Calculated properties

At the r²SCAN level, Sr2PtNiO6 [R-3] (-1% biaxial strain parallel to (11-20)) shows a volume of 12 Å³/atom.
At the LDA level, In2B3N4As [Imm2] (+3% biaxial strain in the (001) plane) (remark: doubtful: the k-mesh, or the interpolation on it, may be too coarse) shows a density of states within about 0.2 eV of the Fermi level of 0.243 states/eV per atom.
According to LDA, Ru2CoPtNi2 [P4mm] has a bulk modulus of 302 GPa.
According to HSE, V3Mo3Sn2 [R-3] has a calculated band gap of 0.0 eV.
According to r2SCAN+D3(BJ)-ATM, Sr4Te3 [R-3m] has a volume of 41 Å³/atom.
At the SevenNet-l3i5 (machine-learned potential) level, NbCoGe [Pnma] shows a volume of 14 Å³/atom.
At the GAM level, C6Br4O6Ru2 [C2/m] (remark: doubtful) shows a mean electron effective mass of 3.87 m_e.
According to PET-OMAD-S (machine-learned potential), MgHg2S3 [Cm] (Cm order) has a formation energy of -0.6 eV/atom.